DFT results

TaNb2VO10 (Pm, No. 6), at 3 GPa | r²SCAN | directional harmonic mean hole mass ⟨1/m_h*⟩⁻¹ 2.170 mₑ
Ti3SiO8 (C2/m, No. 12), +2% biaxial strain in the (001) plane | GW (G₀W₀@PBE) | calculated direct gap E_g,dir 2.748 eV